With DFT (r2SCAN), we obtain for BaLa2Nb2O9 (I4/mmm) (+1% uniaxial strain along [100], other dimensions held) a direction-averaged hole mass mh (harmonic mean) of 1.841 m_e, an E(ε) − E(0) of 1.181 meV/atom and a σ (uniaxial, tension positive) of 3.054 GPa.
Calculations on a 2D sheet of HfSe6Sn2 with DFT-PBEsol (remark: doubtful: the gap is so narrow that the bands may be inverted) yield a direction-averaged hole mass mh (harmonic mean) of 0.257 m_e.
With DFT (r2SCAN), we obtain for Cd4MgTe7Zn2 (Imm2) (ε = +2% along [100], all other strain components zero) a direction-averaged hole mass mh (harmonic mean) of 0.269 m_e, an E(ε) − E(0) of 2.434 meV/atom and a σ (uniaxial, tension positive) of 1.301 GPa.
With DFT (LDA), we obtain for MgHgS2 (P21/m) a direction-averaged hole mass mh (harmonic mean) of 0.397 m_e.